DFT results

Calculations on the (100) NiLaBP surface [P4/nmm] (12.1 Å thick film) with PBEsol yield a surface energy σ of 1.23 J/m^2.
Calculations on Li incorporated on the Co sublattice in a sheet of cobalt dichloride (Li doping level: 14.3%) with HSE03 yield an ionization energy of 7.96 eV.
With PBE, we obtain for the (112̄0) Si₂CGe surface [P3m1] (5.1 Å thick film) a D(E) averaged from about 0.2 eV below to about 0.2 eV above E_F of 0.451 states/eV per atom.
Calculations on the (100) MoWSi₄ surface [Cmmm] (9.1 Å thick film) with PBEsol yield an electron work function of 4.39 eV.